Computed values

## orthorhombic LaAt3 (Cmcm, no. 63), ultrathin sheet, 1-layer slab
r²SCAN+D3(BJ) results
average nearest-neighbour interatomic distance: 3.344 Å
vertical distance between the top and bottom atoms: 5.075 Å
a-axis lattice constant: 4.486 Å
lattice parameter b: 10.43 Å

## SrMgAl4 (P6/mmm), (10-10) surface, 4.0 Å film
r2SCAN results
average nearest-neighbour interatomic distance: 2.786 Å
film thickness (nucleus to nucleus): 2.644 Å
min. internuclear distance: 2.550 Å

## Mo2C (R-3m), (11-20) surface, 10.4 Å film
r2SCAN results
average nearest-neighbour interatomic distance: 2.070 Å
film thickness (nucleus to nucleus): 8.976 Å
min. internuclear distance: 1.987 Å

## TaV2 (P63/mmc), (10-10) surface, 13.1 Å film
r2SCAN results
average nearest-neighbour interatomic distance: 2.584 Å
film thickness (nucleus to nucleus): 11.76 Å
min. internuclear distance: 2.275 Å

## TaNb2Mo3 (P4/mmm), (110) surface, 6.8 Å film
r2SCAN results
average nearest-neighbour interatomic distance: 2.747 Å
film thickness (nucleus to nucleus): 4.487 Å
min. internuclear distance: 2.737 Å

## YLuO4, slab model of the (010) surface, approximately 7 Å thick, indexed in the ordered unit cell, with Sc on the outermost Lu sites
PBEsol results
average nearest-neighbour interatomic distance: 1.882 Å
vertical distance between the top and bottom atoms: 5.449 Å
nearest-neighbour distance from a substitution site to the rest of the slab: 2.014 Å

## rhombohedral Al2CoTi (R3m, no. 160), (11-20) surface, 5.7 Å thick
r2SCAN results
average nearest-neighbour interatomic distance: 2.391 Å
film thickness (nucleus to nucleus): 4.440 Å
min. internuclear distance: 2.216 Å

## monoclinic In5P3As2 (C2, no. 5), (100) surface, 18.8 Å thick
r2SCAN results
average nearest-neighbour interatomic distance: 2.568 Å
film thickness (nucleus to nucleus): 18.78 Å
min. internuclear distance: 2.396 Å

## monoclinic KBr2 (C2/m, no. 12), (010) surface, 4.9 Å thick
PBEsol results
average nearest-neighbour interatomic distance: 2.851 Å
film thickness (nucleus to nucleus): 3.482 Å
min. internuclear distance: 2.555 Å

## monoclinic Zn2Hg2CdTe5 (C2, no. 5), (100) surface, 5.0 Å thick
HSE06 results
average nearest-neighbour interatomic distance: 2.617 Å
film thickness (nucleus to nucleus): 4.557 Å
min. internuclear distance: 2.511 Å

## tetragonal CuMo4Nb5 (P4/mmm, no. 123), (110) surface, 9.1 Å thick
r2SCAN results
average nearest-neighbour interatomic distance: 2.682 Å
film thickness (nucleus to nucleus): 6.758 Å
min. internuclear distance: 2.630 Å

## tetragonal BiAu3Mg2 (P4/mmm, no. 123), (110) surface, 7.1 Å thick
r2SCAN results
average nearest-neighbour interatomic distance: 2.817 Å
film thickness (nucleus to nucleus): 5.027 Å
min. internuclear distance: 2.703 Å